First-principles data

crystal; symmetry; case; method; remark; result; observed
YIn2N3; Immm; on the lattice of YSc2N3; PBE; -; bulk modulus B 218 GPa; -
HfZrO4; P21/c; -3% biaxial strain in the (001) plane; CHGNet 0.3.0 (machine-learned potential); -; "strain-induced change in total energy 20.15 meV/atom; average in-plane normal stress (+ tensile, − compressive) -8.546 GPa"; -
B3CrTi; Cmcm, orthorhombic; -; SevenNet-0 (machine-learned potential); without LO-TO splitting; highest Γ-point phonon frequency 1014 cm⁻¹; -
HfMoNb2Si4; Pmmm, orthorhombic; at 20 GPa; revPBE; -; computed band-gap energy 0.00 eV; -
GeMg2O6Ti; R3, rhombohedral; +0.8% biaxial strain in the (0001) plane; PBE; doubtful; hole effective mass (harmonic mean over directions) 1.792 m₀; -
rutile-type ruthenium dioxide; -; -; PBE; -; "lattice parameter a 4.524 Å; cell parameter along the c axis 3.122 Å; density 6.918 g/cm^3; average distance from each atom to its closest neighbor 1.955 Å"; a = 4.49, c = 3.11 Å (tetragonal), density 6970 kg/m³ (tetragonal, 298 K)
RuIr; Pm-3m; on the lattice of RuTa; PBE; -; "average distance from each atom to its closest neighbor 2.749 Å; avg. NN distance at the Ir site (8 neighbors) 2.749 Å"; -
Al2As3Ga; Imm2, orthorhombic; -3.6% uniaxial strain along [100]; HSE06; -; computed direct band gap 2.164 eV; -
Mg2S3Se3Zn4; P3m1, trigonal; -; BLYP; doubtful: it includes the strain energy of another functional's geometry; formation enthalpy -1.00 eV atom⁻¹; -
AuCuV2O4; P-6m2; at 15 GPa; PBE; -; net spin moment 0.11 μ_B/atom; -
AlPtW6; Pm-3, cubic; -; revPBE; -; D(E) averaged from about 0.2 eV below to about 0.2 eV above EF 0.417 states/eV per atom; -
manganese selenide; R-3m, rhombohedral; -; LAK; -; net spin moment 0.00 μ_B/atom; -
NaLaZr2O6; Amm2; -; vdW-DF-cx; -; mean atomic volume 13.9 Å³/atom; -
γ-copper(I) iodide; -; at 2 GPa; WC; -; computed band-gap energy 1.08 eV; CuI (F-43m) at ambient pressure: band gap 3.0 eV
TiReS2Se2; P-6m2; -1.5% biaxial strain in the (0001) plane; PBE+D3(BJ); doubtful; net spin moment 0.09 μ_B/atom; -
Ge2Sb2S5; Cm; -; r²SCAN; -; average distance from the S site to its first coordination shell 2.796 Å; -
MgPb4S4Se; Cm, monoclinic; -; PBEsol; -; formation enthalpy -0.69 eV atom⁻¹; -
N8PbSi5; I-4, tetragonal; -; PET-MAD-S 1.6 (machine-learned potential); -; "polycrystalline shear modulus in the Voigt-Reuss-Hill approximation 117.4 GPa; polycrystalline Young's modulus (Hill) 302.9 GPa; elastic stiffness constant C11 348.8 GPa; elastic stiffness constant C12 192.7 GPa; elastic stiffness constant C13 189.0 GPa; elastic stiffness constant C33 332.4 GPa"; -
BiO10P2Ta; Pm, monoclinic; on the lattice of TaBiV2O10; r²SCAN; doubtful; D(E) averaged from about 0.4 eV below to about 0.4 eV above EF 0.322 states/eV per atom; -
Sr2HfFeO6; Fm-3m; spins ferromagnetic; PBE; -; formation enthalpy -2.64 eV atom⁻¹; -
Al2InN4Sc; I-4, tetragonal; +1.2% uniaxial strain along [001]; PET-OMAD-S (machine-learned potential); -; "strain-induced change in total energy 0.591 meV/atom; σ (uniaxial, tension positive) 1.267 GPa"; -
WMoTe4; P-3m1; +1.6% biaxial strain in the (0001) plane; HSE06@PBE; -; computed band-gap energy 1.05 eV; -
nickel hexafluorosilicate; P4/mmm, tetragonal; -; LDA; -; computed band-gap energy 0.00 eV; -
PtSSe; -; 2D slab, -0.8% biaxial strain in its plane; rev-vdW-DF2; -; softest optical mode frequency at q = 0 (negative if unstable) 203.6 cm⁻¹; -
Co3Ni4Ag; P2/m; -; PBE; -; avg. NN distance at the Ag site (12 neighbors) 2.580 Å; -
MoS4W; -; 2D slab, +1% uniaxial strain along a shortest lattice vector; revPBE; -; computed band-gap energy 1.81 eV; -
BGaK2O4; F-43m, cubic; at 7.5 GPa; PBEsol; -; computed band-gap energy 3.72 eV; -
Al2O6ScTi; R3, rhombohedral; -; PBEsol; -; net spin moment 0.10 μ_B/atom; -
n = 2 Ruddlesden–Popper O7Sr3Ti2; -; -0.8% uniaxial strain along [110]; PBE; -; "strain-induced change in total energy 0.644 meV/atom; σ (uniaxial, tension positive) -1.780 GPa"; -
ZrWSe5; I4mm; -; LDA; -; D(E) averaged from about 0.2 eV below to about 0.2 eV above EF 0.583 states/eV per atom; -
S2Se2Te2Ti3; C2/m, monoclinic; -; r2SCAN+rVV10; doubtful: it includes the strain energy of another functional's geometry; formation enthalpy -1.23 eV atom⁻¹; -
CdS2Zn; R3m, rhombohedral; -; PET-MAD-S 1.6 (machine-learned potential); -; "polycrystalline shear modulus in the Voigt-Reuss-Hill approximation 21.77 GPa; polycrystalline Young's modulus (Hill) 58.73 GPa; elastic stiffness constant C11 96.38 GPa; elastic stiffness constant C12 46.49 GPa; elastic stiffness constant C13 45.35 GPa; elastic stiffness constant C33 118.6 GPa"; -